First-principles data

According to r²SCAN+D4, HgHI [P4/nmm] has a ΔEf of -0.06 eV atom⁻¹. According to DFT (r2SCAN), layered MoLiO2 [No. 166] has a ΔEf of -2.00 eV atom⁻¹. At the r²SCAN+rVV10 level, trigonal NbNi2KO6 [No. 149] shows a ΔEf of -1.83 eV atom⁻¹. According to r²SCAN+rVV10, trigonal TcAg2I6 [No. 162] has a ΔEf of -0.19 eV atom⁻¹. At the DFT (r2SCAN) level, orthorhombic VSc2H6 [No. 71] shows a ΔEf of -0.56 eV atom⁻¹. At the hybrid DFT (HSE06) level, cubic potassium tetrafluoroborate [No. 216] shows a ΔEf of -3.12 eV atom⁻¹. Experiment gives KBF4 (Pnma) a formation enthalpy of -1881.5 kJ/mol (298 K). At the DFT (r2SCAN) level, cubic perovskite CsCdF3 [Pm-3m] shows a ΔEf of -2.73 eV atom⁻¹. At the DFT (r2SCAN) level, ScCoNi4 [F-43m] shows a ΔEf of -0.21 eV atom⁻¹.